formula  symmetry  case  functional  remark  ω_max(Γ) [1/cm]
tetragonal In4PAs2Sb  I-4  -  GFN1-xTB (tight binding)  without LO-TO splitting  317
cubic ZrCoNiZn  F-43m  -  optB88-vdW  without LO-TO splitting  221
monoclinic PbCd2SeTe2  Cm  +0.75% [010] uniaxial strain  DFT-PBEsol  without LO-TO splitting  180
hexagonal Mg3BN3  -  (0001) biaxial strain, ε = -0.75%  DFT-PBEsol  without LO-TO splitting  1818